hexagonal AuAgCuMg₃Y₃ [P6̄, hexagonal] was studied in r2SCAN, where its absorption cross section per unit volume of a small sphere in water from 400 to 700 nm equals 25 μm²/μm³ and its absorption cross section per unit volume of a small sphere in water from 700 to 1350 nm equals 5.3 μm²/μm³.
CuPt-ordered AlGaAs₂ was studied in r2SCAN, where its bulk modulus divided by modulus of rigidity equals 1.61, its longitudinal elastic wave velocity (vl) equals 5.50 km/s, its vt equals 3.21 km/s, its average acoustic velocity equals 3.56 km/s, its characteristic Debye temperature Θ equals 374 K and its minimum lattice thermal conductivity equals 0.82 W m⁻¹ K⁻¹.